First-principles data

## the reaction CH3CH(CH2)NCCH3* → CH3C(CH2)NCCH3* + H* on Co/Si-terminated CoSi2(110)
rev-vdW-DF2 results
remark: not checked against measurements; the surface itself rearranges
reaction energy (each species adsorbed separately): 0.32 eV

## dissociative step O<sub>2</sub>* → 2 O* on the Ir(111) slab precovered to 2.5 Me-amd nm⁻², 1.61 nm² cell, Me-amd: N,N'-dimethylacetamidinate
optB88-vdW//rev-vdW-DF2 results
remark: not checked against measurements; an adsorbed state may be short-lived
reaction energy (each species adsorbed separately): -2.10 eV

## CH<sub>3</sub>CH<sub>2</sub>OH* dissociation to CH<sub>3</sub>CH<sub>2</sub>O* and H* on the Mo(110) surface at a Cp precoverage of 2.3 nm⁻², in-plane cell area 1.75 nm²
RPBE//rev-vdW-DF2 results
remark: not checked against measurements
reaction energy (each species adsorbed separately): -1.39 eV

## decomposition of Zr(C<sub>2</sub>H<sub>4</sub>)Br<sub>3</sub>* to ZrBr<sub>3</sub>* + C<sub>2</sub>H<sub>4</sub>* on D0₂₃-structured (I4/mmm) ZrAl<sub>3</sub>(110) with Al termination
r2SCAN+rVV10//rev-vdW-DF2 results
remark: this method puts whole depositions too far uphill
reaction energy (each species adsorbed separately): 0.66 eV

## cyclo[CCCHCHCH](ads) → CCHCHCHC(ads) on Rh(100)
optB88-vdW//rev-vdW-DF2 results
remark: not checked against measurements
reaction energy (each species adsorbed separately): -0.63 eV

## surface decomposition of AlH(CH<sub>3</sub>)<sub>2</sub>* to Al(CH<sub>3</sub>)<sub>2</sub>* + H* on the Al termination of Ni<sub>2</sub>Al<sub>3</sub>(10-11)
optB88-vdW//rev-vdW-DF2 results
remark: this method puts whole depositions too far uphill
reaction energy (each species adsorbed separately): 0.12 eV

## Si(110):F with one F per top Si, etch step Br(g) → Br (on its neighbour Si), with the surface's Si-Si parted (the first reaction of Br• near the Si-Si chain bond of (*Si)(*SiF)2SiF), surface area of 1.25 nm² per cell
RPBE//r2SCAN+rVV10 results
remark: not checked against measurements; without the halogen atom's spin-orbit coupling
reaction energy (from the separated reactants to the product): -0.80 eV